First-principles data

compound & space group & system & theory & remark & result \\
\hline
Ta2Ni2Sn & Cmmm & - & PET-OMat-S (machine-learned potential) & - & wavenumber of the lowest-lying optical phonon at the Brillouin zone centre (negative if imaginary) 76.65 cm-1 \\
MgCoGe & P4/nmm, tetragonal & +0.75% biaxial strain parallel to (001) & HSE06 & - & average DOS within approximately ±0.2 eV of the Fermi level 0.306 states/eV per atom; total energy per atom referenced to zero strain 1.191 meV atom⁻¹; average in-plane normal stress (+ tensile, − compressive) 1.640 GPa \\
V6PtSi & Pm-3 & - & r2SCAN & without LO-TO splitting & top zone-centre optical mode 329 cm-1 \\
ScInAlN3 & P3m1 & - & HSE12 & - & calculated minimum direct energy gap 3.906 eV \\
CdSiF$_{6}$ & R$\bar{3}$, rhombohedral & +2% biaxial strain parallel to (10$\bar{1}$0) & r2SCAN & - & calculated bandgap 5.91 eV \\
MgCdZnO$_{3}$ & P$\bar{3}$m1, trigonal & -1% strain applied along the [0001] axis & PBEsol & - & V/N 10.6 Å^3/atom \\
CaZnHg$_{4}$Se$_{4}$Te$_{2}$ & Cm, monoclinic & under an applied pressure of 4 GPa & HSE06 & - & calculated bandgap 1.20 eV \\
ScGe$_{2}$ & Cmcm, orthorhombic & -1% biaxial strain parallel to (001) & PET-OMat-S (machine-learned potential) & without LO-TO splitting & top zone-centre optical mode 265 cm-1 \\
Cd2BeSeTe2 & Imm2 & - & optB88-vdW & - & V/N 29.0 Å^3/atom \\
SrMg$_{2}$ZnGa & I4mm, tetragonal & - & MS2 & - & average DOS within approximately ±0.2 eV of the Fermi level 0.638 states/eV per atom \\
Cu2SnGeP4 & I-4 & - & HSE06 & - & average DOS within approximately ±0.2 eV of the Fermi level 0.412 states/eV per atom \\
CuC$_{4}$N$_{2}$H$_{4}$Cl$_{2}$ & C2/m, monoclinic & under an applied pressure of 1.5 GPa & rVV10 & - & net spin moment 0.08 Bohr magnetons per atom \\
half-Heusler TaIrSn & - & - & AK13 & - & effective mass of electrons 0.29 m0 \\
ZnGa2SeSTe2 & P1 & -2% biaxial strain in the (100) plane & HSE06 & - & calculated bandgap 2.19 eV \\
RbTlIn$_{2}$Cl$_{4}$ & P2/m, monoclinic & (010) in-plane biaxial strain of +3.6%, no out-of-plane cell relaxation & r2SCAN & without LO-TO splitting & top zone-centre optical mode 137 cm-1 \\
NiAg$_{4}$Cu$_{2}$ & I4/mmm, tetragonal & - & SevenNet-0 (machine-learned potential) & - & wavenumber of the lowest-lying optical phonon at the Brillouin zone centre (negative if imaginary) -49.98 cm-1 \\